Calculated properties

Q: What does EAM (force field) give for the (100) face of Ag3Au2Pd2 in C2/m (film thickness 8.8 Å)?
A: The γ_surf is 1.4 J/m2.

Task: estimate the r2SCAN result for a substitutional Fe impurity at the Ru site (next to 4 Mo, 4 Ni and 4 Ru) in MoNi3Ru4 in Pmm2 (1 of 16 replaced).
Answer: electronic density of states near the Fermi level (within about 0.4 eV) 1.115 states/eV per atom, spin polarization near E_F 0.12 %, total spin moment per cell 1.696 μB and largest on-site spin moment 2.656 μB

Q: What does HSE06 give for As4Ga4HgS in Cm?
A: The calculated width of the largest electronic gap close to E_F is 1.134 eV and the calculated ε(lowest unoccupied) − ε(highest occupied) is 1.134 eV.

Task: estimate the B3PW91 result for Cu2SiTe4Zn in Fmm2.
Answer: calculated energy gap 1.4 eV
In experiments on Cu2SiTe4Zn (tetragonal, I-42m), the band gap is 1.47 eV.

Q: What does PBEsol+DMFT give for a substitutional Mo impurity at the Ca site in CaGa4O7 in C2/c (1 of 4 replaced)?
A: The maximum long-time d-shell magnetic moment in the paramagnetic phase is 3.803 μB and the largest instantaneous d-shell magnetic moment is 3.867 μB.

Task: estimate the TASK result for a substitutional Te impurity at the As site in Al6AsP5 in C222 (1 of 6 replaced).
Answer: calculated width of the largest electronic gap close to E_F 2.265 eV and calculated ε(lowest unoccupied) − ε(highest occupied) 0.000 eV

Task: estimate the HSE06 result for In5Ga2N7 in I-4m2.
Answer: formation energy -0.1 eV per atom

Q: What does revTPSS give for the (110) face of Li2SiO3 (lithium metasilicate) in Cmc21 (film thickness 4.7 Å)?
A: The ionization potential (IP) is 5.6 eV.

Task: estimate the r2SCAN+rVV10 result for BiCoCuIn in Pmn21.
Answer: formation energy 0.2 eV per atom

Task: estimate the HISS result for the (11-20) face of Co2Ga4IrNi in R-3m (film thickness 4.1 Å) (remark: doubtful: it includes the strain energy of another functional's geometry).
Answer: γ_surf 1.3 J/m2

Task: estimate the r2SCAN result for the (001) face of Ni4P2Zr in P42/mnm (film thickness 3.5 Å).
Answer: mean distance to the closest neighbouring atom 2.255 Å, distance between the top and bottom atomic planes of the slab 2.086 Å and shortest interatomic distance d_min 2.192 Å

Q: What does HISS give for a substitutional C impurity at the Ge site in GeSi5 in P2 (1 of 8 replaced) (remark: doubtful: the cell isn't fully relaxed)?
A: The calculated width of the largest electronic gap close to E_F is 1.264 eV and the calculated ε(lowest unoccupied) − ε(highest occupied) is 1.264 eV.